Calculations on the recoil ejection of Br from the surface of initially bare amorphous HfO2, then modified (O replaced by 2 Br: 0.8 per nm²) (kick along the outward normal to the Br atom, which has 2 Br-Hf bonds to the surface and lies 0.40 Å below the highest atom, 1.19 nm² cell at 0 K, one trajectory after a recoil of 6.696 eV) with r2SCAN molecular dynamics (remark: the fragment may still share charge with the slab where its flight was stopped; a learned potential made the glass) yield an atomic-sphere magnetic moment of the Br at t = 14.34 fs of 0.00 Bohr magnetons, an atomic-sphere magnetic moment of the Br at t = 26.45 fs of 0.00 Bohr magnetons, an atomic-sphere magnetic moment of the Br at t = 42.26 fs of 0.00 Bohr magnetons, an atomic-sphere magnetic moment of the Br at t = 59.65 fs of 0.00 Bohr magnetons, an atomic-sphere magnetic moment of the Br at t = 77.65 fs of 0.00 Bohr magnetons and an atomic-sphere magnetic moment of the Br at t = 95.65 fs of 0.00 Bohr magnetons.